| compound | case | method | remark | BE(Hf 4f7/2) relative to E_vac of the surface prior to adsorption (single-line experimental calibration) [eV] |
|---|---|---|---|---|
| HfO2 (amorphous, 6.7 surface OH per nm²) | surface Hf atom (bonded to 6 O, and to O of the adsorbate; 3.2 Å below the adsorbate-free surface's top heavy atom) beside intact adsorbed SiMe3(OMe), coverage 0.84 per nm² | HSE06 ΔSCF on r²SCAN+rVV10 geometries | its lab check passed, but had no case like this; one small patch, and a learned potential made the glass; its calibration, in a metal, may not carry over; less sure for a transition metal in a compound | 20.80 |